Calculated properties

the reaction Ir(MeCp)(cod)* → Ir(cyclo[CCH2CH2CHCHCH2CH2CH])(MeCp)* + H* on Ir(111) precovered with 5.0 O per nm², 1.61 nm² cell, cod: 1,5-cyclooctadiene by harmonic transition-state theory on RPBE//rev-vdW-DF2 (remark: an adsorbate's ring lies on the surface, and has nearly left its metal) -> log10(k_rev/s⁻¹) at 300 °C, per site at unit coverages 5.2